First-principles data

r²SCAN predicts that cubic perovskite cesium cadmium fluoride (+2% biaxial strain in the (001) plane) has a density of 5.409 g/cm³, a mean distance to the nearest neighbour of 2.438 Å, a shortest distance from Cd to its first shell of neighbours of 2.215 Å, a longest distance from Cd to its first shell of neighbours of 2.289 Å and a strain normal to the (001) plane of -1.281 %. Measurements on unstrained CsCdF3 (perovskite (cubic), Pm-3m) find a density of 5.639 g/cm³ (298 K, X-ray).